First-principles data

Compound, Space group, Case, Functional, Volume [A^3/atom]
SrAu2GeS4, "P-42_1c, tetragonal", -, r2SCAN+rVV10, 22.9
CsRbBr5Cl, Pmn21, no spin, r2SCAN+rVV10, 34.8
MgZn, P63/mmc, -, DFT-r2SCAN, 17.6
LiNdTi2O6, Pmc21, -, DFT-PBEsol, 11.1